Crystal & Symmetry & Functional & Remark & Energy of mixing from Sr5Sb3O12 and Sr5P3O12 in the P-1 structure [meV/atom] \\
\hline
Sr5Sb2PO12 & P-1 & PBE & doubtful: the cell and its end members may not have kept one structure & 84.35 \\